Rh (Fm-3m), in compression along [110], other stresses relaxed
functional: PBEsol
remark: not checked against measurements; in r2SCAN an instability sets in before the peak
ideal compressive strength (first peak of the true stress): 138.9 GPa
engineering compressive strain at the peak stress: 18 %